Calculated properties

Q: What does r²SCAN give for an O atom (bonded to 1 Ga and 2 Zn; 3.80 Å from the defect) at interstitial H (charge +1; as a hydroxyl; nearest metals In at 2.7 Å, In at 2.8 Å, Zn at 2.9 Å, Zn at 2.9 Å and Ga at 3.1 Å) in amorphous In-Ga-Zn oxide (In:Ga:Zn = 1:1:2) (remark: not checked against measurements; a learned potential made the glass; without the cell's charged background, about 0.2 eV higher per unit of positive charge; with the core hole its sign may differ)?
A: The initial-state oxygen 1s core-electron binding energy minus its mean value in the film without defects is 0.44 eV and the ΔEB(O 1s, initial state) with respect to the same site in the defect-free cell is -0.03 eV.

Q: What does r²SCAN give for an O atom (bonded to 1 In and 3 Zn; 2.91 Å from the defect) at an O vacancy holding one H (charge -1; as H on metal; the missing O was bonded to 1 Ga and 2 Zn; nearest metals Zn at 1.2 Å, Zn at 1.8 Å, Ga at 1.9 Å, Zn at 3.3 Å and Ga at 3.8 Å) in amorphous InGaZnO4 of low density (5.53 g/cm³) (remark: not checked against measurements; a learned potential made the glass; it may ionize in a larger cell; metals trap two of the electrons, and in HSE06 such forms are almost never as stable as charge +1; without the cell's charged background, about 0.2 eV higher per unit of positive charge; with the core hole its sign may differ)?
A: The initial-state oxygen 1s core-electron binding energy minus its mean value in the film without defects is -0.17 eV and the ΔEB(O 1s, initial state) with respect to the same site in the defect-free cell is -0.29 eV.